DFT results

A sheet of MoW3S2Se6 (-3% biaxial strain in its plane) was studied in HSE06@PBE (remark: doubtful), where its electron affinity χ equals 3.2 eV. A two-dimensional crystal of Cd1 O1 (cell parameters taken from SnO) was studied in hybrid DFT (HSE06), where its electron affinity χ equals 4.8 eV. A two-dimensional crystal of Ge1 S1 Se7 Sn3 was studied in DFT-PBEsol (remark: doubtful), where its electron affinity χ equals 5.4 eV. A sheet of WMoS4 (-2% uniaxial strain in its plane, at right angles to a shortest lattice vector) was studied in vdW-DF-cx, where its electron affinity χ equals 4.2 eV. Within DFT (LDA), a two-dimensional crystal of As2 Se3 is found to have an electron affinity χ of 4.5 eV. A two-dimensional crystal of As2 S3 (-1% in-plane uniaxial strain perpendicular to the shortest lattice vector) was studied in PBE+D3(BJ), where its electron affinity χ equals 3.4 eV. Within DFT (r2SCAN), a two-dimensional crystal of Ba5 O6 Sn1 (remark: doubtful) is found to have an electron affinity χ of 0.6 eV. A two-dimensional crystal of S4 Sn1 Zr1 was studied in HSE06@PBE, where its electron affinity χ equals 6.1 eV. A two-dimensional crystal of Cl3 Ga1 (cell parameters taken from ScCl3) was studied in PW91, where its electron affinity χ equals 4.6 eV. A two-dimensional crystal of Ge1 Se1 (uniaxially strained in-plane by +2%, normal to a shortest lattice vector, remaining dimensions unchanged) was studied in DFT (r2SCAN), where its electron affinity χ equals 3.3 eV. Within rev-vdW-DF2, a two-dimensional crystal of Cl1 Ge1 P1 Sn1 (biaxially strained in plane by +1.5%) is found to have an electron affinity χ of 4.7 eV. A two-dimensional crystal of Hf1 Mo1 Re2 S4 Se4 was studied in DFT (LDA) (remark: doubtful), where its electron affinity χ equals 4.6 eV. A two-dimensional crystal of Ga1 In2 Sb3 Se9 was studied in HSE06@PBE (remark: doubtful), where its electron affinity χ equals 4.2 eV. Within revTPSS, a sheet of Hf2Se3S is found to have an electron affinity χ of 5.1 eV. Within HSE06@PBE, a two-dimensional crystal of S1 Se1 W1 (biaxially strained in plane by +0.8%) (remark: doubtful) is found to have an electron affinity χ of 3.2 eV. A two-dimensional crystal of Bi2 Te3 (biaxially strained in plane by +2%) was studied in PBE+D3(BJ), where its electron affinity χ equals 4.7 eV. A two-dimensional crystal of S1 Se3 Ti2 (cell parameters taken from Sn2SSe3) was studied in DFT-PBE, where its electron affinity χ equals 5.4 eV. Within DFT-PBE, a two-dimensional crystal of S1 Se5 Sn2 Zr1 (remark: doubtful) is found to have an electron affinity χ of 5.6 eV. Within DFT (r2SCAN), a sheet of Ge2SSe (-1% biaxial strain in its plane) (remark: doubtful: it relaxed to a cell whose proportions differ from the given one's by over 8%) is found to have an electron affinity χ of 3.3 eV. Within DFT (LDA), a two-dimensional crystal of Ge1 Se1 Sn1 Te1 (+2% uniaxial strain along the shortest lattice vector) (remark: doubtful) is found to have an electron affinity χ of 4.4 eV. A two-dimensional crystal of Bi1 Sb1 Te3 was studied in vdW-DF-cx (remark: doubtful), where its electron affinity χ equals 4.3 eV. A two-dimensional crystal of Bi3 Ge2 Sb1 Te8 (biaxially strained in plane by -3%) was studied in HSE06@PBE, where its electron affinity χ equals 3.6 eV. A two-dimensional crystal of Hf2 S3 Se1 was studied in hybrid DFT (HSE06), where its electron affinity χ equals 4.9 eV. A two-dimensional crystal of In2 Se1 Te1 (biaxially strained in plane by +2%) was studied in DFT-PBE (remark: doubtful), where its electron affinity χ equals 4.5 eV.